Computed values

- MoOCl adsorbed on O-precovered (11.8 nm⁻²) Si-terminated Mo3Si(110), 1.35 nm² cell: rev-vdW-DF2 (remark: the surface itself rearranges; the layer rearranges into a higher form than its reference, and a lower one may exist; the layer has a lower arrangement that the search missed) minimum adsorbate–surface Mo–Si distance 2.37 Å, shortest molybdenum-molybdenum bond from adsorbate to surface 2.90 Å, minimum adsorbate–surface O–Si distance 1.66 Å, r(Mo–Cl) within the adsorbate 2.25 Å, r(Mo–O) within the adsorbate 1.91 Å